[HSE06] tetragonal Al₅PtRu₄ (P4/mmm, no. 123), at the lattice parameters of Co₄PtAl₅: density of states within about 0.2 eV of the Fermi level = 0.322 states/eV per atom